Computed values

- single-layer α-In₂Se₃-structured Al₂S₂Se with atomic planes S/Al/Se/Al/S from the bottom up, uniform polarization reversal at fixed lattice: DFT-PBEsol (remark: not checked against measurements) barrier to ferroelectric switching 36.80 meV per 5-atom cell